{"formula": "gaseous RuI3", "case": "name: ruthenium triiodide", "xc": "G0W0@ωB97X-D3(BJ)//ωB97X-D3(BJ)", "remark": "not checked against measurements", "binding energy of occupied level 19 (counted from the highest, with levels of like energy grouped) [eV]": 12.4, "binding energy of occupied level 20 (counted from the highest, with levels of like energy grouped) [eV]": 12.9, "binding energy of occupied level 21 (counted from the highest, with levels of like energy grouped) [eV]": 13.2, "binding energy of occupied level 22 (counted from the highest, with levels of like energy grouped) [eV]": 21.0, "binding energy of occupied level 23 (counted from the highest, with levels of like energy grouped) [eV]": 21.3, "binding energy of occupied level 24 (counted from the highest, with levels of like energy grouped) [eV]": 21.5}